Computed values

1. AgAl27Sn14Te14 [P1]: HSEsol computed band gap with spin-orbit coupling 0.72 eV, density 4.35 g/cm³, energy above competing phases 103 meV/atom
2. LiZn6Mo16TcO56 [P1]: r2SCAN bulk modulus 14 GPa
3. V2W10N13 [I4/mmm], neutral N vacancy: r2SCAN change of the net moment by a vacancy 0.00 μB
4. PdPtSb2Se2(010) slab [Pca21], slab: large: r2SCAN adsorption energy of H by r2SCAN -0.53 eV, adsorption energy of OOH by r2SCAN 3.90 eV, adsorption energy of H less that of OOH by r2SCAN -4.43 eV